Simulation summary

formula, symmetry, method, zz component of the Te electric-field-gradient tensor in its principal axis system [×10²¹ V/m²], (V_xx − V_yy)/V_zz at the Te site
Ag3TeS4, Pmn21, r2SCAN+rVV10, -16.2, 0.12